At the PET-OMat-S (machine-learned potential) level, Mg₃CdZn₂S₆ in P3m1 shows a bulk modulus of 58 GPa.